First-principles data

Li2Fe(PO4)2 in P-1, #2 / r2SCAN+U / EFG V_zz (P) 0.86 ×10²¹ V/m² / EFG asymmetry (P) 0.26
YMn2P2 in I4/mmm, #139 / r²SCAN / Y 4d PDOS at E_F (states/eV/Y atom) 0.48 / Mn 3d PDOS at E_F (states/eV/Mn atom) 0.70 / P 3p PDOS at E_F (states/eV/P atom) 0.29
YAu2ZnAl in I-4m2 / r²SCAN / 400–700 nm absorption cross section per volume of a sphere in water in the small-particle limit 24 μm²/μm³ / 700–1350 nm absorption cross section per volume of a sphere in water in the small-particle limit 4.2 μm²/μm³
Na3IBr6 in P2_1/c, #14 / r2SCAN+rVV10 / Bader partial charge averaged over Na sites 0.89 e / Bader partial charge averaged over I sites 0.80 e / Bader partial charge averaged over Br sites -0.58 e
Cu2PuBr6 in P2_1/c, #14 / r2SCAN+rVV10 / m_h* (∥ b) 7.0 m0 / hole effective mass along c 12 m0 / hole effective mass perpendicular to the bc plane 19 m0
NdGa2Al2 in I4/mmm / r²SCAN / Bader partial charge averaged over Nd sites 1.39 e / Bader partial charge averaged over Ga sites -1.81 e / Bader partial charge averaged over Al sites 1.11 e
Zn2NiSbO6 in P2_1/m, #11 / r2SCAN+U shifted to the HSE06 gap / n (λ = 589 nm, E at 18° to c) 2.20 / n_b(589 nm) 3.09 / n (λ = 589 nm, E at 22° to a) 3.87
AcRhSnO6 in P-31c, #163 / r²SCAN / μ_Rh 0.92 μB / μ_O 0.13 μB